DFT results

DFT (PBEsol) predicts that tetragonal HfCo4Ge6 (I-42m) has a density of states within about 0.4 eV of the Fermi energy of 0.525 states/eV per atom.